Calculated properties

1. clean NiAl(110) surface after uptake of 17.3 H atoms/nm², removal of one surface atom as AlH3(g), in-plane supercell area: 0.92 nm2: RPBE//r2SCAN+rVV10 (remark: not checked against measurements; an upper bound) lowest removal energy found among the sites, with any ligands supplied by the surface 2.44 eV
2. initially bare AlN(10-10), after adsorbing 3.2 HF per nm², removal of one surface atom as NH3(g), 0.93 nm² cell: RPBE//r2SCAN+rVV10 (remark: not checked against measurements; an upper bound) lowest removal energy found among the sites, with any ligands supplied by the surface 5.12 eV
3. Si₀.₅Ge₀.₅(100)-(2×1), one H per dimer atom, with 6.5 H per nm² then replaced by I, removal of one surface atom as GeI4(g), in-plane supercell area: 1.23 nm2: r2SCAN+rVV10 (remark: not checked against measurements; an upper bound; one random arrangement of the alloy) lowest removal energy found among the sites, with any ligands supplied by the surface 6.20 eV
4. mixed H/I-terminated Si(100)-(2×1), made from the one-H-per-dimer-atom surface by replacing 3.4 H per nm² with I, removal of one surface atom as SiI(g), in-plane supercell area: 1.18 nm2: RPBE//r2SCAN+rVV10 (remark: not checked against measurements; an upper bound) lowest removal energy found among the sites, with any ligands supplied by the surface 5.25 eV